DFT results

bilayer of MoSiGeN4 (N-Si-N-Mo-N-Ge-N from the bottom) midway between AbBcBbA BcCaCcB and AbBcBbA CaAbAaC stacking, sites labeled bottom to top, uppercase for anions and lowercase for cations by LDA (remark: not checked against measurements) → energy vs. the AbBcBbA BcCaCcB stacking 8.59 meV per unit cell, perpendicular distance between facing atomic planes of neighbouring layers 3.032 angstrom, dipole potential step (upper vacuum relative to lower vacuum) -1049.6 mV
a parallel bilayer of WSi2N4 with its upper layer shifted 5/12 of the cell's long diagonal from AbBcBbA AbBcBbA stacking, at +2% biaxial strain, sites lettered from the bottom, anions in capitals, AbBcBbA BcCaCcB is at 1/3 by r2SCAN+rVV10 (remark: not checked against measurements) → energy vs. the AbBcBbA BcCaCcB stacking 8.23 meV per unit cell, perpendicular distance between facing atomic planes of neighbouring layers 3.036 angstrom, dipole potential step (upper vacuum relative to lower vacuum) 109.1 mV
bilayer of MoSiGeN4 (N-Ge-N-Mo-N-Si-N from the bottom) on MoSi2N4 in AbBcBbA AbBcBbA stacking, stacking written from the bottom layer up, anion sites capitalized, lattice mismatch fully accommodated by strain by LDA (remark: not checked against measurements) → energy vs. the AbBcBbA BcCaCcB stacking 46.35 meV per unit cell, perpendicular distance between facing atomic planes of neighbouring layers 3.567 angstrom, dipole potential step (upper vacuum relative to lower vacuum) 555.2 mV
parallel bilayer MoSi2N4, stacking halfway between AbBcBbA BcCaCcB and AbBcBbA CaAbAaC (sites lettered from the bottom, anions in capitals), strain: +2% biaxial, stacking order: bottom → top, anions: uppercase by LDA (remark: not checked against measurements) → energy vs. the AbBcBbA BcCaCcB stacking 12.08 meV per unit cell, perpendicular distance between facing atomic planes of neighbouring layers 3.090 angstrom
a bilayer of WSiGeN4 (N-Si-N-W-N-Ge-N from the bottom) on WSi2N4 midway between AbBcBbA BcCaCcB and AbBcBbA CaAbAaC stacking, sites lettered from the bottom, anions in capitals, strained to a common lattice by r2SCAN+rVV10 (remark: not checked against measurements) → energy vs. the AbBcBbA BcCaCcB stacking 13.57 meV per unit cell, perpendicular distance between facing atomic planes of neighbouring layers 3.083 angstrom, dipole potential step (upper vacuum relative to lower vacuum) -555.1 mV